r2SCAN+rVV10, harmonic gives hexagonal Ba1 Li1 Sb1 [No. 194] (element: Ba) an RMS displacement of Ba along one axis at 298 K (r2SCAN) of 0.112 Å.